Calculated properties

| Crystal | Space group | Case | Method | Remark | net magnetic moment μ [μ_B/atom] | experimental value |
|---|---|---|---|---|---|---|
| orthorhombic CrCl₂ (chromium(II) chloride) | Pnn2 | ε_biax = -2.4% in the (001) plane | PBE | - | 0.00 | - |
| cubic Al₆Co₇Ti₄ | Im3̄m | - | PBE | - | 0.14 | - |
| Na4Fe3ZnAs4 | Pmm2 | +0.5% uniaxial strain along [100] | PBE | - | 0.66 | - |
| MnCoNi2 | Pmmm | -3.6% uniaxial strain along [100] | PBEsol | - | 0.00 | - |
| Na2MnTlF7 | Ima2 | - | r2SCAN | - | 0.00 | - |
| orthorhombic Ni₅Pt₃CoFe₃ | Pmm2 | - | r2SCAN | - | 1.39 | - |
| orthorhombic NiPt₂Pd | Pmmm | - | revTPSS | - | 0.44 | - |
| BaCoSO | Cmcm | +2.25% uniaxial strain along [010] | WC | - | 0.72 | - |
| MnOsPtGa | R3m | - | PBE | - | 0.00 | - |
| orthorhombic Pd₃FeMn₂ | Cmmm | - | LAK | - | 1.92 | - |
| hexagonal Fe₃GeS₄O | P6̄m2 | constrained to the V₃GeS₄O lattice | PBE | - | 1.26 | - |
| hexagonal Cu₅Ni₄Co | P6̄m2 | - | AM05 | - | 0.17 | - |
| tetragonal VZnSrO₄ | I4mm | - | r2SCAN | - | 0.14 | - |
| γ-nickel | - | - | r²SCAN+rVV10 | - | 0.72 | saturation moment per atom = 0.6 μB (bulk value) |
| cubic rubidium manganese fluoride | - | ε_biax = -2% in the (001) plane | AM05 | - | 0.00 | - |
| LiAgNiF4 | P4122 | - | r2SCAN | - | 0.29 | - |
| rhombohedral Mn₂NF | R3̄m | - | LAK | not the ground state | 1.79 | - |
| orthorhombic SnRuPb₂O₆ | Pmm2 | - | vdW-DF-cx | - | 0.13 | - |
| rhombohedral CrCsS₂ | R3̄m | - | HSE06 | - | 0.75 | - |
| cubic Cd₃MnO₄ | Pm3̄m | - | r2SCAN | not the ground state | 0.62 | - |
| rhombohedral VMnO₃ | R3c | - | r2SCAN | doubtful: it relaxed to a cell whose proportions differ from the given one's by over 8% | 0.45 | - |
| monoclinic Mn₂K₅RbO₇ | Pc | - | PBE+U | - | 0.40 | - |
| orthorhombic Ta₂Mn₂SrO₉ | Cmc2₁ | - | r2SCAN | - | 0.57 | - |
| tetragonal Fe₄STe₃ | I4mm | at 6 GPa | LDA | - | 0.88 | - |
| tetragonal IrCo₃ | P4/mmm | - | LDA | - | 1.09 | - |
| rhombohedral CoLiCs₂F₆ | R3̄m | ε_biax = -1% in the (0001) plane | r2SCAN | - | 0.40 | - |
| tetragonal ReMgSr₂S₆ | I4/m | - | PBEsol | - | 0.02 | - |
| cubic InCe₃O | Pm3̄m | - | PBEsol | - | 0.30 | - |
| cubic Pd₂CoFe | Fm3̄m | constrained to the FeCoMn₂ lattice | r2SCAN | - | 1.44 | - |
| Mn2PBr | P3m1 | - | LDA | - | 0.06 | - |
| hexagonal AuMnP | P6̄2m | constrained to the MnNiP lattice | PBE | - | 0.45 | - |
| hexagonal Fe₆ZrGe₆ | P6/mmm | - | LDA | - | 0.64 | - |